Crystal & Symmetry & Theory & Result \\
\hline
PSbSe$_{2}$Y$_{4}$ & No. 10 & r2SCAN+rVV10 & Y 4d PDOS at E$_{F}$ (states/eV/Y atom) 0.61; Sb 5s PDOS at E$_{F}$ (states/eV/Sb atom) 0.003; Sb 5p PDOS at E$_{F}$ (states/eV/Sb atom) 0.11; P 3p PDOS at E$_{F}$ (states/eV/P atom) 0.065; Se 4p PDOS at E$_{F}$ (states/eV/Se atom) 0.077 \\
F$_{6}$MgRe & No. 148 & r2SCAN meta-GGA & Re NQCC (absolute value) 67.8 MHz; highest NQR transition frequency for Re 20.4 MHz; principal component of the electric field gradient at the fluorine site 12.3 ×10²¹ V/m²; η$_{Q}$(F) 0.13 \\